Simulation summary

Q: What does scalar-relativistic r2SCAN give for an isolated pair of neutral I and Hf atoms (lowest electronic state found)?
A: The HOMO eigenvalue at an interatomic distance of 1.5 Å is -3.71 eV, the HOMO eigenvalue at an interatomic distance of 1.6 Å is -3.25 eV, the HOMO eigenvalue at an interatomic distance of 1.8 Å is -3.34 eV, the HOMO eigenvalue at an interatomic distance of 2 Å is -3.42 eV, the HOMO eigenvalue at an interatomic distance of 2.2 Å is -3.71 eV and the HOMO eigenvalue at an interatomic distance of 2.4 Å is -4.06 eV.

Q: What does DFT (PBEsol) give for wurtzite Al$_{0.83}$Sc$_{0.17}$N doped with 8.33% Ga on the cation sites (unstressed single-domain crystal, disorder represented by a single Al$_{36}$Sc$_{8}$Ga$_{4}$N$_{48}$ quasirandom cell) (remark: not checked against measurements)?
A: The elastic stiffness coefficient c11 (Voigt notation) is 326 GPa, the elastic stiffness coefficient c12 (Voigt notation) is 142 GPa, the elastic stiffness coefficient c13 (Voigt notation) is 122 GPa, the elastic stiffness coefficient c33 (Voigt notation) is 268 GPa and the elastic stiffness coefficient c44 (Voigt notation) is 98 GPa.